{"formula": "V_N–H pair near the Si₃N₄/Al₀.₂₅Ga₀.₇₅N heterointerface on the polar faces", "case": "Al₀.₂₅Ga₀.₇₅N side of interface 1 with Si₃N₄ (Al₀.₂₅Ga₀.₇₅N(0001), metal polarity), distance 1.4 Å", "xc": "HSE06", "remark": "one site in one model; the passivant doesn't stay bonded at the defect; its depth differs with its charge", "total spin moment in charge state +2 [μB]": 0.00, "shortest bond length of the H atom, to N, charge state +2 [Å]": 1.031, "Q(H) from IAO analysis, charge state +2 [e]": 0.31}
{"formula": "Ru(0001), with a quarter layer of O in hcp hollows (2×2)", "case": "C atom (bonded to 4 C; one of 2 alike) of intact adsorbed 2,2,6,6-tetramethyl-3,5-heptanedione (enol), coverage 0.57 per nm²", "xc": "r2SCAN+rVV10", "min. C-C bond distance [Å]": 1.51, "d_max(C–C) [Å]": 1.54, "height h above the top non-H atom of the adsorbate-free slab [Å]": 3.2}
{"formula": "corundum (Al₂O₃)", "case": "Mg atom occupying an Al lattice site paired with a Hf atom occupying an Al lattice site, charge +1, spin 1/2, about C1 symmetry, nucleus: Al with 6 O at 1.85 to 1.95 Å, 3.28 Å from the atom with the most spin", "xc": "r2SCAN on HSE06 geometries", "remark": "the isotropic part lacks core polarization", "²⁷Al Fermi contact coupling A_iso [MHz]": -9.36, "axial part b of the aluminum-27 hyperfine interaction (A∥ = A_iso + 2b) [MHz]": 0.63}
{"formula": "Ta₂C", "sg": "P3̄m1, No. 164", "case": "Mg diffusing by the vacancy mechanism, at a Ta lattice site with a paired Ta vacancy, rich limits bounded by the pure elements or by spontaneously forming vacancies, no competing compounds included", "xc": "PBEsol on r2SCAN geometries", "remark": "the same calculation in r2SCAN missed its lab check; diffusion in real samples may be far faster", "Q with thermal equilibrium vacancies (Ta-rich limit) [eV]": 8.58, "Q with thermal equilibrium vacancies (C-rich limit) [eV]": 7.58}